First-principles data

Crystal; System; Functional; Remark; Result
clean (110)-oriented InAs surface; "S atom (in SH; bonded to H, and to In of the surface) of the adsorbed product of the step H2S → SH* + H* (H2S dissociates at a bond to H), coverage 0.64 per nm²"; HSE06 ΔSCF on r²SCAN+rVV10 geometries; "not checked against measurements; the product may have lower forms"; S 2p3/2 CLS relative to S coordinated to 2 H in an isolated H2S molecule -4.23 eV
wurtzite ZnO(10-10) bearing 11.9 F per nm² after fluorination; S atom (bonded to H and C, and to Zn of the surface) of intact adsorbed EtSH, coverage 0.75 per nm²; PBEsol ΔSCF on r²SCAN+rVV10 geometries; "not checked against measurements; the surface is metastable, as it has a lower form; a bond of the surface opens"; S 2p3/2 core-electron binding energy shift (ΔCEBE) relative to S bonded to H and C in the free ethanethiol molecule 1.51 eV
bare C54-TiSi2(001); S atom (bonded to C, and to Si and Ti of the surface) of intact adsorbed COS, coverage 0.64 per nm²; RPBE ΔSCF on r²SCAN+rVV10 geometries; "not checked against measurements; the thin slab distorts; the surface is metastable, as it has a lower form; partly dissociated, with a bond stretched by over 18%"; S 2p3/2 BE shift (after adding the work function of the surface without adsorbates, reference: S attached to C in COS vapor) -4.67 eV
clean m-HfO2(-111); "S atom (bonded to H and C, and to Hf of the surface; donating an H bond to O) of intact adsorbed MeSH, coverage 0.76 per nm²"; HSE06 ΔSCF on r²SCAN+rVV10 geometries; "not checked against measurements; at best metastable, as a reacted form is lower"; core-level S 2p3/2 binding-energy shift (relative to S bonded to H and C in gaseous MeSH) -0.75 eV
AlN(0001) surface with three F atoms per four surface Al atoms; "S atom (bonded to H and C, and to Al of the surface; donating an H bond to F) of intact adsorbed EtSH, coverage 1.00 per nm²"; PBEsol ΔSCF on r²SCAN+rVV10 geometries; "not checked against measurements; the slab has an unscreened polarization field; a bond of the surface opens"; S 2p3/2 core-electron binding energy shift (ΔCEBE) relative to S bonded to H and C in the free ethanethiol molecule 0.67 eV
hydroxylated rutile SnO2(110) with terminal OH groups at 4.7 per nm² and bridging OH groups at 4.7 per nm²; "S atom (in CH3O3S; bonded to 3 O and C; accepting an H bond from O) of the adsorbed product of the step OH* + MeSO3H → O3SMe* + H2O, coverage 0.78 per nm²"; r²SCAN ΔSCF on r²SCAN+rVV10 geometries; "not checked against measurements; the product may have lower forms"; "ΔBE(S 2p3/2) vs. S bonded to 3 O and C in CH3SO3H(g) -1.31 eV; initial-state part of the S 2p3/2 shift (relative to S bonded to 3 O and C in gaseous MeSO3H) 0.03 eV; final-state (screening) part of the S 2p3/2 shift (relative to S bonded to 3 O and C in gaseous MeSO3H) -1.34 eV"